Calculations on tetragonal AuZrGe2 in P4/nmm, no. 129 with DFT (r2SCAN) yield a minimum Au–Ge interatomic distance of 2.76 Å, a Ge–Ge nearest-neighbor distance of 2.77 Å and a minimum Zr–Ge interatomic distance of 2.84 Å.

Calculations on monoclinic Na2H2P2O6·6H2O in C2/c, no. 15 with r²SCAN+rVV10 yield a minimum H–O interatomic distance of 0.97 Å, a minimum P–O interatomic distance of 1.51 Å and a minimum Na–O interatomic distance of 2.30 Å.

Calculations on tetragonal In2ZnMgSr in I4mm, no. 107 with DFT (r2SCAN) yield a minimum Mg–Zn interatomic distance of 2.65 Å, a minimum Zn–In interatomic distance of 2.82 Å and a minimum Sr–Zn interatomic distance of 3.47 Å.

Calculations on monoclinic CsFe4HC13O13 in Cc, no. 9 with r²SCAN+rVV10 yield a minimum C–O interatomic distance of 1.15 Å, a minimum Fe–H interatomic distance of 1.64 Å, a minimum Fe–C interatomic distance of 1.73 Å and a minimum Cs–O interatomic distance of 2.97 Å.

Calculations on monoclinic Sn2Zr3S8 in C2/m, no. 12 with r²SCAN+rVV10 yield a minimum Zr–S interatomic distance of 2.50 Å and a minimum Sn–S interatomic distance of 2.74 Å.

With r²SCAN+rVV10, we obtain for monoclinic Zn2Ba2As3 in C2/m, no. 12 an As–As nearest-neighbor distance of 2.49 Å, a minimum Zn–As interatomic distance of 2.52 Å and a minimum Ba–As interatomic distance of 3.18 Å.

Calculations on monoclinic C18H20 in P21/c, no. 14 with r²SCAN+rVV10 yield a minimum C–H interatomic distance of 1.08 Å and a C–C nearest-neighbor distance of 1.39 Å.

Calculations on triclinic AuFe2RbBr8 in P-1, no. 2 with r²SCAN+U+rVV10 yield a minimum Fe–Br interatomic distance of 2.32 Å, a minimum Au–Br interatomic distance of 2.44 Å and a minimum Rb–Br interatomic distance of 3.64 Å.

With r²SCAN+rVV10, we obtain for rhombohedral ScHgCl3 in R-3, no. 148 a minimum Sc–Cl interatomic distance of 2.48 Å and a Hg–Hg nearest-neighbor distance of 3.64 Å.

Calculations on rhombohedral Fe3NbP6O24 in R3, no. 146 with r²SCAN+U yield a minimum P–O interatomic distance of 1.52 Å, a minimum Nb–O interatomic distance of 1.95 Å and a minimum Fe–O interatomic distance of 1.96 Å.

With r²SCAN+rVV10, we obtain for trigonal Bi2Na2RbFr3 in P3m1, no. 156 a minimum Na–Bi interatomic distance of 3.38 Å, a minimum Rb–Na interatomic distance of 3.88 Å, a minimum Fr–Bi interatomic distance of 3.97 Å and a minimum Fr–Na interatomic distance of 3.97 Å.

With DFT (r2SCAN), we obtain for cubic Be5Ir in F-43m, no. 216 a Be–Be nearest-neighbor distance of 2.09 Å and a minimum Ir–Be interatomic distance of 2.46 Å.

Calculations on orthorhombic Ni5MgP2 in Immm, no. 71 with DFT (r2SCAN) yield a minimum Ni–P interatomic distance of 2.14 Å and a minimum Mg–P interatomic distance of 2.81 Å.

Calculations on tetragonal In4TiMg2 in I4/mmm, no. 139 with DFT (r2SCAN) yield a minimum Mg–In interatomic distance of 3.00 Å and a minimum Ti–In interatomic distance of 3.00 Å.

Calculations on rhombohedral AcFrPo2 in R-3m, no. 166 with r²SCAN+rVV10 yield a minimum Ac–Po interatomic distance of 3.43 Å and a minimum Fr–Po interatomic distance of 3.96 Å.

Calculations on tetragonal La3As2O7Br in P42/mnm, no. 136 with DFT (r2SCAN) yield a minimum As–O interatomic distance of 1.76 Å, a minimum La–O interatomic distance of 2.36 Å and a minimum La–Br interatomic distance of 3.12 Å.

With DFT (r2SCAN), we obtain for rhombohedral Au17La2 in R-3m, no. 166 an Au–Au nearest-neighbor distance of 2.73 Å and a minimum La–Au interatomic distance of 3.32 Å.

With DFT (r2SCAN), we obtain for tetragonal CeLiOTe in P4/nmm, no. 129 a minimum Ce–O interatomic distance of 2.38 Å and a minimum Li–Te interatomic distance of 2.74 Å.

With DFT (r2SCAN), we obtain for FeBi2 in I4/mcm a Fe–Fe nearest-neighbor distance of 2.78 Å and a minimum Fe–Bi interatomic distance of 3.02 Å.

With r²SCAN+rVV10, we obtain for monoclinic VTa2S6 in C2/m, no. 12 a minimum Ta–S interatomic distance of 2.32 Å and a minimum V–S interatomic distance of 2.44 Å.

With DFT (r2SCAN), we obtain for hexagonal HoHSe in P-6m2, no. 187 a minimum Ho–H interatomic distance of 2.20 Å and a minimum Ho–Se interatomic distance of 2.93 Å.

With DFT (r2SCAN), we obtain for monoclinic CrTaSi4 in C2/m, no. 12 a minimum Cr–Si interatomic distance of 2.52 Å, a Si–Si nearest-neighbor distance of 2.52 Å and a minimum Ta–Si interatomic distance of 2.64 Å.

With r²SCAN+U, we obtain for monoclinic SrFeAs2O8 in C2/m, no. 12 a minimum As–O interatomic distance of 1.65 Å, a minimum Fe–O interatomic distance of 1.82 Å and a minimum Sr–O interatomic distance of 2.54 Å.

Calculations on hexagonal InPtPdY in P-6m2, no. 187 with DFT (r2SCAN) yield a minimum Pt–In interatomic distance of 2.74 Å, a minimum Pd–In interatomic distance of 2.75 Å, a minimum Y–Pd interatomic distance of 3.00 Å and a minimum Y–Pt interatomic distance of 3.01 Å.

With DFT (r2SCAN), we obtain for tetragonal Zn2SrSi2 in I4/mmm, no. 139 a Si–Si nearest-neighbor distance of 2.39 Å, a minimum Zn–Si interatomic distance of 2.55 Å and a minimum Sr–Si interatomic distance of 3.29 Å.

Calculations on monoclinic In2MnSe2S2 in C2, no. 5 with r²SCAN+rVV10 yield a minimum Mn–S interatomic distance of 2.41 Å, a minimum In–S interatomic distance of 2.49 Å and a minimum Mn–Se interatomic distance of 2.54 Å.

With DFT (r2SCAN), we obtain for tetragonal CuRuZr4 in P4/mmm, no. 123 a minimum Zr–Ru interatomic distance of 2.82 Å and a minimum Zr–Cu interatomic distance of 2.87 Å.

With DFT (r2SCAN), we obtain for rhombohedral Na2HgC2O6 in R-3, no. 148 a minimum C–O interatomic distance of 1.29 Å, a minimum Na–O interatomic distance of 2.30 Å and a minimum Hg–O interatomic distance of 2.37 Å.

Calculations on tetragonal Ag6Ca2P5 in I4/mmm, no. 139 with DFT (r2SCAN) yield a P–P nearest-neighbor distance of 2.20 Å, a minimum Ag–P interatomic distance of 2.62 Å and a minimum Ca–P interatomic distance of 3.15 Å.

With DFT (r2SCAN), we obtain for orthorhombic ZnFeHf3 in Fmmm, no. 69 a Zn–Zn nearest-neighbor distance of 2.31 Å and a minimum Hf–Fe interatomic distance of 2.54 Å.

With DFT (r2SCAN), we obtain for monoclinic Zn3Cu5La14Sr2O32 in Pm, no. 6 a minimum Cu–O interatomic distance of 1.89 Å, a minimum Zn–O interatomic distance of 1.93 Å, a minimum La–O interatomic distance of 2.24 Å and a minimum Sr–O interatomic distance of 2.42 Å.

With DFT (r2SCAN), we obtain for cubic CdRa2PoO6 in Fm-3m, no. 225 a minimum Po–O interatomic distance of 2.05 Å, a minimum Cd–O interatomic distance of 2.27 Å and a minimum Ra–O interatomic distance of 3.06 Å.